{"compound": "RuPt", "space_group": "P4/nmm", "method": "PET-OMAD-S (machine-learned potential)", "bulk modulus [GPa]": 287}
{"compound": "Y₂SiSe", "space_group": "P4/mmm", "method": "HSEsol", "bulk modulus [GPa]": 81}
{"compound": "Cs₄Li₄PoTe₃", "space_group": "I4mm", "method": "PET-MAD-S 1.6 (machine-learned potential)", "bulk modulus [GPa]": 17}
{"compound": "Sr₂Ni₃", "space_group": "Immm", "method": "PET-OMat-S (machine-learned potential)", "bulk modulus [GPa]": 51}
{"compound": "Mo₃Ag", "space_group": "Pm-3n", "method": "MACE-MPA-0 (machine-learned potential)", "bulk modulus [GPa]": 270}
{"compound": "Cd₄Br₃Cl₅", "space_group": "Pm", "method": "HSE06+D3(BJ)", "bulk modulus [GPa]": 23}
{"compound": "WV₃N₄", "space_group": "Pmm2", "method": "MACE-MPA-0 (machine-learned potential)", "bulk modulus [GPa]": 292}
{"compound": "KBrCl2", "space_group": "R-3m", "method": "DFT (LDA)", "bulk modulus [GPa]": 23}
{"compound": "Rb₂CsNbO₄", "space_group": "I-42m", "method": "DFT-HSE06", "bulk modulus [GPa]": 27}
{"compound": "Mg₂ScNi₃", "space_group": "P4/mmm", "method": "SG4", "bulk modulus [GPa]": 100}
{"compound": "YHf₂B₆", "space_group": "P6/mmm", "method": "PET-OMAD-S (machine-learned potential)", "bulk modulus [GPa]": 207}
{"compound": "Pt₂SO", "space_group": "Fmmm", "method": "PET-OMAD-S (machine-learned potential)", "bulk modulus [GPa]": 148}